[hybrid DFT (HSE06)] ferroelectric orthorhombic HfO2, H(i)–H(i) center: E_b ((H(i)–H(i)) (q = +2) formed from H(i) (q = +1) + H(i) (q = +1), energy released on pairing) = -0.11 eV, E_b ((H(i)–H(i)) (q = 0) formed from H(i) (q = -1) + H(i) (q = +1), energy released on pairing) = 0.34 eV, E_b ((H(i)–H(i)) (q = -2) formed from H(i) (q = -1) + H(i) (q = -1), energy released on pairing) = 0.31 eV